Computed values

According to r²SCAN, Sr2DyBiO6 (space group R-3) has a formation energy from the elements of -2.66 eV per atom. According to r²SCAN+rVV10, C3H3Br2Cu2N3 (space group P63mc) has a formation energy from the elements of -0.10 eV per atom. According to r²SCAN, CaCrAs2 (space group R-3m) has a formation energy from the elements of -0.77 eV per atom. According to r²SCAN+rVV10, Ca(O2)2 (calcium superoxide) (space group P2/m) has a formation energy from the elements of -1.28 eV per atom. At the r²SCAN level, TaNb2Ru (space group P4/mmm) shows a formation energy from the elements of -0.22 eV per atom. According to r²SCAN, Ti3GaC (space group C2/m) has a formation energy from the elements of -0.68 eV per atom. At the r²SCAN level, Hf4NiCuAs2 (space group Pm) shows a formation energy from the elements of -0.78 eV per atom. According to r²SCAN, Cd2(AsO4)F (space group C2/c) has a formation energy from the elements of -1.67 eV per atom. According to r²SCAN, MnAu6Al2 (space group C2/m) has a formation energy from the elements of -0.31 eV per atom. According to r²SCAN, Rh5PdPt6 (space group Immm) has a formation energy from the elements of -0.02 eV per atom. At the r²SCAN+rVV10 level, Tl2PmTbS4 (space group P2/m) shows a formation energy from the elements of -1.71 eV per atom. According to r²SCAN+U, ZnPaMo2O8 (space group I-4) has a formation energy from the elements of -2.40 eV per atom. According to r²SCAN, CsMn5S8 (space group P1) has a formation energy from the elements of -1.00 eV per atom. According to r²SCAN, Zr6CoSi2 (space group P-62m) has a formation energy from the elements of -0.55 eV per atom. At the r²SCAN+rVV10 level, Sr3SbBr3 (space group Pm-3m) shows a formation energy from the elements of -2.02 eV per atom. At the r²SCAN+rVV10 level, SeICl (space group P1) shows a formation energy from the elements of -0.17 eV per atom. According to r²SCAN+rVV10, C10H8CaCuO11 (space group C2/c) has a formation energy from the elements of -0.95 eV per atom. At the r²SCAN+rVV10 level, Se3S2 (space group Cc) shows a formation energy from the elements of 0.12 eV per atom. According to r²SCAN, RhAl2 (space group I4/mmm) has a formation energy from the elements of -0.84 eV per atom. According to r²SCAN, SrAl2Ge2O8 (space group C2/c) has a formation energy from the elements of -2.67 eV per atom. At the r²SCAN level, Ag3SnAs7 (space group P21/m) shows a formation energy from the elements of -0.01 eV per atom. According to r²SCAN+rVV10, Sn3Te2Se (space group Immm) has a formation energy from the elements of -0.32 eV per atom. At the r²SCAN+rVV10 level, LaAu3(CN)6·3H2O (space group P63/mcm) shows a formation energy from the elements of -0.42 eV per atom. According to r²SCAN, La3GdO4Cl4 (space group Pmm2) has a formation energy from the elements of -3.47 eV per atom.